First-principles data

According to r2SCAN+rVV10, SiH(NMe2)3 adsorbed on amorphous SiO2 with 4.1 Si-CH3 per nm² (not dissociated, surface concentration 0.69E14 cm-2) (remark: not checked against measurements; one small patch, and a learned potential made the glass) has an adsorption energy (negative if bound) of -0.66 eV.